{"compound": "ScNiCuAl", "space_group": "F-43m", "method": "DFT-r2SCAN", "bulk modulus [GPa]": 130}
{"compound": "MoFeO4", "space_group": "C2/m, no. 12", "method": "r2SCAN+U", "bulk modulus [GPa]": 167}
{"compound": "Ir2RuU", "space_group": "P4/mmm, no. 123", "method": "DFT-r2SCAN", "bulk modulus [GPa]": 283}
{"compound": "AlFeSi", "space_group": "P4/nmm, no. 129", "method": "DFT-r2SCAN", "bulk modulus [GPa]": 132}
{"compound": "CrMgN2", "space_group": "R-3m, no. 166", "method": "DFT-PBEsol", "bulk modulus [GPa]": 216}
{"compound": "BaCoN", "space_group": "Pnma", "method": "DFT-r2SCAN", "bulk modulus [GPa]": 54}
{"compound": "Mo2O3", "space_group": "Pbcn, no. 60", "method": "r2SCAN+U", "bulk modulus [GPa]": 210}
{"compound": "SiAs4Te7", "space_group": "P-3m1", "method": "r2SCAN+rVV10", "bulk modulus [GPa]": 38}
{"compound": "MoRuScCdBa4O12", "space_group": "Pmmn, no. 59", "method": "r2SCAN+U+rVV10", "bulk modulus [GPa]": 150}
{"compound": "GaMn2Li", "space_group": "Fm-3m, no. 225", "method": "DFT-r2SCAN", "bulk modulus [GPa]": 71}
{"compound": "PdFe4Re3", "space_group": "P-6m2, no. 187", "method": "DFT-r2SCAN", "bulk modulus [GPa]": 216}
{"compound": "HoOCl", "space_group": "Pmmn, no. 59", "method": "r2SCAN+rVV10", "bulk modulus [GPa]": 35}
{"compound": "MnYC2", "space_group": "Cmcm, no. 63", "method": "DFT-r2SCAN", "bulk modulus [GPa]": 173}
{"compound": "Ni2Mn5VTi2Zr2", "space_group": "Cm, no. 8", "method": "DFT-r2SCAN", "bulk modulus [GPa]": 97}
{"compound": "Nb8MnO7", "space_group": "P4/mmm, no. 123", "method": "DFT-r2SCAN", "bulk modulus [GPa]": 246}
{"compound": "GaLiP4O12", "space_group": "Pbcn, no. 60", "method": "r2SCAN+rVV10", "bulk modulus [GPa]": 44}
{"compound": "orthorhombic GeS", "space_group": "Pnma", "method": "DFT-r2SCAN", "bulk modulus [GPa]": 23, "expt.": "bulk modulus 40.7 GPa (alpha-SnS type)"}
{"compound": "WFe3Co8Ga4", "space_group": "P4/mmm", "method": "DFT-r2SCAN", "bulk modulus [GPa]": 206}
{"compound": "LiBr", "space_group": "F-43m, no. 216", "method": "r2SCAN+rVV10", "bulk modulus [GPa]": 22, "expt.": "LiBr (rocksalt, Fm-3m): bulk modulus 23.8 GPa (293 K)"}
{"compound": "Li5Fe4Co2As6", "space_group": "Cmm2", "method": "DFT-r2SCAN", "bulk modulus [GPa]": 43}
{"compound": "Fe6CdAg4Cs2F26", "space_group": "R-3m, no. 166", "method": "DFT-r2SCAN", "bulk modulus [GPa]": 46}
{"compound": "Mn2BeF6", "space_group": "C2/c, no. 15", "method": "r2SCAN+U", "bulk modulus [GPa]": 90}
{"compound": "Th2OsAl3", "space_group": "P63/mmc", "method": "DFT-r2SCAN", "bulk modulus [GPa]": 116}
{"compound": "WBaRa2O6", "space_group": "Fm-3m, no. 225", "method": "DFT-r2SCAN", "bulk modulus [GPa]": 104}